{"compound": "clean Cu2O(111)", "system": "I atom (bonded to Cu of the surface) of reacted SiH2I2 (split into H2ISi (on Cu and O) and I (on Cu)), surface concentration Γ = 0.81 nm⁻²", "method": "HSE06 ΔSCF on r2SCAN+rVV10 geometries", "remark": "its lab check passed, but had no case like this; another termination may be more stable; the surface is metastable, as it has a lower form; includes a rearrangement of the slab; other products may be lower", "binding energy E_b of the iodine 3d5/2 level with respect to the vacuum level of the surface without adsorbates (calibrated to one measured line) [eV]": 624.35}
{"compound": "the gas-phase ligand exchange SnH2Cl2 + SiH4 → SnH3Cl + SiH3Cl", "method": "PBE0-D3(BJ)//ωB97X-D3(BJ)", "remark": "not checked against measurements", "298 K activation enthalpy for the singlet channel measured from the separated-reactant asymptote [kJ mol⁻¹]": 121.0}
{"compound": "the reaction cyclo[CH(SiI3)CHCHCHCH]* → (Cp)* + SiI3* on Co/Si-terminated CoSi2(110)", "method": "optB88-vdW//rev-vdW-DF2", "remark": "the same calculation in rev-vdW-DF2 missed its lab check", "activation energy from the adsorbed reactant [eV]": 0.76, "transition-state energy referenced to the vapour-phase reactant [eV]": -0.96}
{"compound": "amorphous Ga-Zn oxide (Ga:Zn = 5:1)", "system": "Ga atom (bonded to 4 O; 2.33 Å from the defect) at interstitial H (charge +1; as a hydroxyl; nearest metals Ga at 2.3 Å, Zn at 2.3 Å, Ga at 2.7 Å, Ga at 3.0 Å and Ga at 3.6 Å)", "method": "r2SCAN meta-GGA", "remark": "such values missed their lab check; a learned potential made the glass", "C_Q (e²qQ/h) of ⁷¹Ga [MHz]": 11.7, "electric-field-gradient (EFG) asymmetry η": 0.75}
{"compound": "O-vacancy defect near the interface of an amorphous HfO2 film on amorphous SiO2", "system": "1.3 Å into the amorphous HfO2 from interface 2, total charge 0, reaction: the O vacancy + H2 → 2 H on its cations", "method": "HISS", "remark": "one path at one site in one model; not checked against measurements", "initial-state energy, E_IS, with the lone neutral site and H2 in the gas phase as the energy zero [eV]": 1.50, "ΔE_TS vs. neutral site + H2(g) [eV]": 1.72, "E_FS relative to neutral site + H2(g) [eV]": -0.87}
{"compound": "hexagonal lanthanum sesquioxide", "system": "C replacing La, N↑ − N↓ equivalent to 2 μB at q = -3 and 1 μB at q = -4", "method": "DD-r2SCAN", "remark": "the same atoms are lower as another defect; the host also self-traps holes; such values missed their lab check", "emission linewidth at 0 K for hole capture by the -4 charge state [eV]": 0.46}
{"compound": "hexagonal IrAl3", "space_group": "P6_3/mmc", "system": "freestanding NW (wire axis ∥ [10-10], D = 0.56 nm), 12 atoms per unit cell, composition Al9Ir3, T = 300 K, transport along the wire axis", "method": "PBEsol on rescaled r2SCAN geometries", "remark": "not checked against measurements; partly reconstructed from the ideal cut; gapped, so only thermal carriers conduct and the value is very unsure", "G_ball [G₀]": 0.230, "conductance per unit cross-section in the ballistic limit [×10¹⁵ S/m²]": 0.0720, "ballistic G/A as a fraction of the bulk value": 0.272, "relative conductivity σ/σ_bulk (constant-τ approximation, same τ for both)": 0.0493}
{"compound": "hexagonal molybdenum monophosphide (MoP)", "space_group": "P-6m2", "system": "Au diffusion via vacancies, substitutional on the P site, paired with V_P", "method": "RPBE on r2SCAN geometries", "remark": "not checked against measurements; activation energies built on it missed their lab check", "barrier to migration parallel to the (001) plane [eV]": 1.64, "upper bound on the 3D migration barrier [eV]": 3.77, "maximum saddle-point energy of the dopant-moving jumps, with the lowest dopant–vacancy pair as zero [eV]": 1.58}
{"compound": "second transition state of Ge-Ge bond rupture in GeH2(GeH3)-GeH3, modelling germanium, by OH⁻(aq)", "system": "2 further explicit waters, etchant at 1 mol/L, direct path with no adduct; at this point: H transfer", "method": "B3LYP-D4/C-PCM", "interatomic distance r(Ge-Ge) for the bond to the departing group [Å]": 4.180, "imaginary frequency magnitude [cm-1]": 1319}
{"compound": "amorphous HfO2 with 6.7 OH groups/nm²", "system": "surface O atom (bonded to H and Hf, and to In of the adsorbate; 2.1 Å below the adsorbate-free surface's top heavy atom; one of 2 alike) beside intact adsorbed InCl3, surface concentration Γ = 0.84 nm⁻²", "method": "r2SCAN on r2SCAN+rVV10 geometries", "remark": "one small patch, and a learned potential made the glass", "net Bader charge of the oxygen atom in the ground state [e]": -1.31, "Bader charge on O in the core-hole state, including the charge of the hole [e]": -0.81, "spread of initial-state O 1s binding-energy shifts over like sites (maximum minus minimum) [eV]": 0.22}
{"compound": "amorphous In-Ga-Zn-O (In:Ga:Zn = 3:2:1)", "system": "O atom (neighbours Ga at 1.87 Å (which has 4 O), Zn at 1.91 Å (3 O), In at 2.18 Å (5 O), In at 2.48 Å (6 O); 2.47 Å from the defect) at an O vacancy (charge +2; the missing O was bonded to 2 In, 1 Ga and 1 Zn; nearest metals In at 2.3 Å, In at 2.3 Å, Ga at 2.3 Å, Zn at 2.4 Å and Ga at 3.6 Å)", "method": "r2SCAN meta-GGA", "remark": "such values missed their lab check; a learned potential made the glass; includes a lasting rearrangement of the glass", "C_Q (e²qQ/h) of ¹⁷O [MHz]": -1.97, "electric-field-gradient (EFG) asymmetry η": 0.25}
{"compound": "2H-MoSe2:Te (P63/mmc, 6.25% Se-site substitution, [Te] = 2.0×10²¹ cm⁻³)", "system": "bulk layered material, ordered neutral dopants, lattice constants fixed at pristine r2SCAN+rVV10 values, SOC neglected", "method": "TASK on r2SCAN+rVV10 geometries", "remark": "the same calculation in HSE06 missed its lab check", "computed ΔE_g on doping (host-like band edges) [eV]": -0.060}
{"compound": "the aqueous cleavage of the Si-Ge bond of SiH2(GeH3)-GeH3 (a cluster model of SiGe) by HF with H3O⁺", "system": "3 further explicit waters, etchant at 1 mol/L, its parts already together, associative path", "method": "r2SCAN-D4/SMD//B3LYP-D4", "remark": "this method missed its lab check; no saddle was found, so a constrained structure stands in for it; in ωB97M-V/SMD it lies below a neighboring minimum, so is no barrier from that side", "Gibbs free energy of TS2 (Si–Ge bond cleavage) relative to the separated reactants at 25 °C [kJ mol⁻¹]": 134.5}
{"compound": "rutile GeO2", "space_group": "P42/mnm", "system": "vacancy of Ge, net spin 2 μB at charge 0 and 1 μB at charge -1", "method": "HSE06 hybrid DFT", "remark": "the same atoms are lower as another defect", "trap level E_t − E_v (0/−1) [eV]": 1.71, "trap depth E_c − E_t (0/−1) [eV]": 2.07}
{"compound": "β-trisilicon tetranitride", "system": "O replacing N adjacent to Si on the N site, charge -1, spin 1/2, on the N site with 3 Si at a mean 1.74 Å and the N site with 3 Si at a mean 1.74 Å, about C1 symmetry, nucleus: O with 2 Si at 1.59 to 1.66 Å, part of the defect, 2.54 Å from the atom with the most spin", "method": "DD-PBE0 on HSE06 geometries", "isotropic hyperfine interaction with the oxygen-17 nucleus [MHz]": -54.0, "¹⁷O dipolar hyperfine coupling T (A∥ = a_iso + 2T) [MHz]": -7.73, "¹⁷O quadrupole coupling constant [MHz]": -4.56, "site spin magnetisation (Voronoi-cell integration) [electrons]": 0.072}
{"compound": "amorphous In-Ga-Zn-O (In:Ga:Zn = 5:1:6)", "system": "13 O atoms (those within 4 Å of the defect) at an O vacancy (charge +2; the missing O was bonded to 1 In, 1 Ga and 2 Zn; nearest metals Zn at 1.9 Å, Zn at 2.2 Å, Ga at 2.4 Å, In at 2.6 Å and Zn at 3.1 Å)", "method": "r2SCAN meta-GGA", "remark": "not checked against measurements; a learned potential made the glass; without the cell's charged background, about 0.2 eV higher per unit of positive charge", "initial-state contribution to the mean oxygen 1s binding-energy shift from the same atoms in the absence of the defect [eV]": 0.03}
{"compound": "Ga vacancy decorated with 3 H atoms near the Al2O3/GaN(0001) interface", "system": "at a depth of 3.4 Å in GaN, measured from interface 1 between its Ga face (0001) and Al2O3", "method": "r2SCAN meta-GGA", "remark": "one site in one model; shallow levels aren't counted; includes a wider rearrangement of the stack", "charge state stable throughout the band gap of GaN [e]": 0.00}
{"compound": "Zn2SnO4 (P4122), with 6.25% of Zn replaced by W (1.5 × 10^21 cm^-3)", "system": "ordered array of neutral impurities, 6 nearest-neighbor O, pure host's r2SCAN lattice, local symmetry 2, spin-orbit coupling neglected", "method": "TASK on r2SCAN geometries", "remark": "the same calculation in HSE06 missed its lab check", "computed ΔE_g on doping (host-like band edges) [eV]": 0.032}
{"compound": "yttrium- and vanadium-doped TiO2 anatase (1 Y and 1 V in place of titanium in 16 formula units)", "system": "relaxed to zero stress, lowest-energy configuration sampled, SG P1, axes as in ideal anatase, a ≤ b", "method": "r2SCAN+rVV10", "remark": "not checked against measurements; the cell is polar, so this may be a frozen ferroelectric's response; includes local shifts around the defects", "P_ion (formal charges) [μC cm⁻²]": 6.5}
{"compound": "reaction MoO2Cl2(g) + 4 CH3OH(g) → Mo(s) + 4 CO(g) + 5 H2(g) + 2 HCl(g) + 2 H2O(g)", "method": "r2SCAN+rVV10//rev-vdW-DF2", "remark": "this method missed its lab check, putting depositions too far uphill", "reaction energy without zero-point or thermal corrections [eV]": 7.49, "free energy change of the reaction at 200 °C, 1 bar of each gas [eV]": 1.21, "free energy change of the reaction at 300 °C, 1 bar of each gas [eV]": 0.19, "free energy change of the reaction at 400 °C, 1 bar of each gas [eV]": -0.83}
{"compound": "AlAs (F-43m) with Ge replacing 3.12% of the As atoms (6.8×10²⁰ cm⁻³)", "system": "ordered array of charge-neutral dopants, undoped r2SCAN cell parameters, dopant point group -43m", "method": "r2SCAN meta-GGA", "remark": "not checked against measurements", "avg. NN bond length at the Ge atom [Å]": 2.442, "displacement of the Ge atom from its ideal lattice site [Å]": 0.00, "average first-nearest-neighbor (1NN) distance at the host site prior to substitution [Å]": 2.459}
{"compound": "amorphous GeS2 network", "system": "one H2O molecule, at the minimum-energy site of one simulation cell, centre 2.44 Å from the closest atom of the guest-free glass, closest contact O···Ge = 1.91 Å", "method": "r2SCAN on r2SCAN+rVV10 geometries", "remark": "not checked against measurements; a learned potential made the glass; bonds of the glass change", "energy of solution from the gas phase (negative if energetically favourable) [eV]": -0.47}
{"compound": "gas-phase ligand exchange between V(N(CH3)2)4 and SiH2Cl2 giving V(N(CH3)2)3Cl and SiH2ClN(CH3)2", "method": "ωB97X-D3(BJ)", "interatomic distance R(V-Cl) of the newly created bond in the first product [Å]": 2.23, "V–Cl Mayer bond order in the first product (new bond)": 0.97, "q_Hirshfeld(V) in product 1 [e]": 0.40, "r(Si–N) for the bond formed in the second product [Å]": 1.70, "Mayer bond order (MBO) of the newly formed Si–N bond in the second product": 1.21, "Si Hirshfeld charge (product 2) [e]": 0.36}
{"compound": "beta-gallium sesquioxide", "system": "Ca replacing Ga adjacent to Zn replacing Ga, charge -1, spin 1/2, on the Ga site with 4 O at a mean 1.84 Å and the Ga site with 6 O at a mean 2.00 Å, about C1 symmetry, nucleus: Ca with 6 O at 2.18 to 2.32 Å, part of the defect, 2.24 Å from the atom with the most spin", "method": "PBEsol on HSE06 geometries", "C_Q(⁴³Ca) [MHz]": 2.62, "site spin magnetisation (Voronoi-cell integration) [electrons]": -0.003}